Simulation summary

tetragonal TaNb5Co4Cu2 (I4/mmm) by BEEF-vdW → near-Fermi-level density of states (DOS, window half-width ≈ 0.4 eV) 1.053 states/eV per atom
orthorhombic ZnIr2Pd5 (Imma) by r²SCAN → near-Fermi-level density of states (DOS, window half-width ≈ 0.4 eV) 1.116 states/eV per atom
tetragonal TiTaNbRu3 (P4mm) by r2SCAN+rVV10 → near-Fermi-level density of states (DOS, window half-width ≈ 0.4 eV) 0.681 states/eV per atom
tetragonal Hf4RhZn (P4/mmm) by OFR2 → near-Fermi-level density of states (DOS, window half-width ≈ 0.4 eV) 0.651 states/eV per atom